Calculated properties

crystal, symmetry, system, method, remark, result, measured
SBr, Aea2, at 6 GPa, PBEsol+D3, without LO-TO splitting, ω_max(Γ) 518 cm^-1, -
Cu4 Y1 Zn2, I4/mmm, (001) in-plane biaxial strain of +0.75%, SevenNet-0 (machine-learned potential), -, strain energy per atom 0.887 meV atom⁻¹; direction-averaged in-plane stress σip (positive for tension) 1.238 GPa, -
SnCoGe, F-43m, -, HISS, -, computed bandgap 0.00 eV, -
Ag2 B1 Ga1 O4, I-4, (001) in-plane biaxial strain of +1.5%, HSE, -, computed min. direct gap 2.422 eV; strain energy per atom 1.899 meV atom⁻¹; direction-averaged in-plane stress σip (positive for tension) 1.751 GPa, -
NaCl-type SrS, -, -, rSCAN, -, computed bandgap 2.92 eV, band gap = 4.3 eV (face-centred cubic)
Ag1 Cu1 Ti1, I4mm, -, SevenNet-l3i5 (machine-learned potential), -, mean atomic volume 15.4 A^3/atom, -
Cu3 Rh1, Pmm2, -, HISS, doubtful, mean Fermi velocity ⟨vF⟩ 4.962 10⁵ m/s, -
Ca1 N4 Sb4 Sr3, Cm, -, optB86b-vdW, doubtful: it includes the strain energy of another functional's geometry, "energy of mixing ΔE_mix (reference states: CaSbN and SrSbN, both in space group P21/m) 9.137 meV atom⁻¹", -
Ag1 Ga3 La2, P3m1, at a pressure of 1.5 GPa, HSE, -, computed bandgap 0.00 eV, -
As1 B5 N2 P2, I-4m2, -2% strain applied along the [001] axis, r²SCAN, without LO-TO splitting, ω_max(Γ) 950 cm^-1, -
O4 Sn1 Sr2, Cmce, (100) in-plane biaxial strain of -1%, r²SCAN, -, wavenumber of the lowest-lying optical phonon at the Brillouin zone centre (negative if imaginary) 29.78 cm^-1, -
ordered BeTe0.5Se0.5, Cmmm, -, r²SCAN, -, mean atomic volume 20.8 A^3/atom, -
ordered Ta0.5Nb0.5Si2, Cm, -, HISS, -, density of states within about 0.2 eV of the Fermi energy 0.454 states/eV per atom, -
Ge1 Mg1 Zr2, P4/mmm, -, PET-MAD-S 1.6 (machine-learned potential), -, formation energy from the elements -0.36 eV/atom, -
Au1 Ba1 Na1 Se1 Te1, P2, -, r²SCAN, -, cell length a 7.707 Å; unit cell dimension b 5.181 Å; lattice parameter c 8.602 Å; ρ 5.669 g/cm^3; ⟨dNN⟩ 2.757 Å; lattice parameter β (conventional cell) 105.9 deg, -
ZnSb2S, R3m, -, r2SCAN+D3(BJ), -, maximum phonon frequency at Γ (simulation cell) 337.5 cm^-1, -